Computed values

Crystal & Case & Theory & Remark & d_O-Si [Å] & Oxygen–silicon bond distance to the adsorbate [Å] \\
\hline
amorphous SiO2 with 4.1 OH per nm² & surface O atom (bonded to Si, and to Si of the adsorbate; 0.3 Å below the adsorbate-free surface's top heavy atom; one of 2 alike) beside the adsorbed product of the step O-H* + O-Si(nPr)Cl2* → (O)2Si(nPr)Cl* + HCl (earlier: Si(nPr)Cl3 binds at O-H and loses Cl as HCl), coverage 0.69 per nm² & r²SCAN+rVV10 & one small patch, and a learned potential made the glass; the surface is metastable, as it has a lower form; the product may have lower forms & 1.62 & 1.63 \\